With r2SCAN meta-GGA, we obtain for orthorhombic Nb2W4Si5 (space group Ibam) a bare intraband plasma frequency ħω_p of 2.94 eV, a smallest principal value of unscreened ħω_p of 1.98 eV, a lowest-energy plasmon of 22.21 eV, a solar energy absorption of an opaque layer of 42 %, a luminous transmittance T_lum for a 10 nm thin film of 23 % and a hyperbolic spectral bandwidth Δ(ħω) of 0.00 eV.